DFT results

At the ωB97X-D3(BJ) level, the gas-phase silylation Ru(EtCp)(dmpd) + SiH4 → Ru(EtCp)(SiH3) + Hdmpd (Hdmpd: 2,4-dimethyl-1,3-pentadiene, dmpd: 2,4-dimethylpentadienyl) shows a d(Ru-C) for the reacting bond of reactant 1 of 2.13 Å, a BO_Mayer(Ru–C) of the reacting bond in reactant 1 of 2.96, a Hirshfeld partial charge on the Ru atom of the first reactant of 0.34 e, a separation between the H and Si atoms of the second reactant's reacting bond of 1.48 Å and a Mayer bond index for the H-Si bond that reacts in the second reactant of 0.96.